Calculated properties

PtAl2 (space group Fm-3m), fluorite structure, strained along the (110) plane normal with transverse dimensions clamped; RPBE; true tensile stress (at 1.2% tensile strain) 2.12 GPa; true tensile stress (at 3% tensile strain) 5.18 GPa; true tensile stress (at 6% tensile strain) 9.86 GPa; true tensile stress (at 9% tensile strain) 14.0 GPa; true tensile stress (at 12% tensile strain) 17.2 GPa; true tensile stress (at 15% tensile strain) 19.6 GPa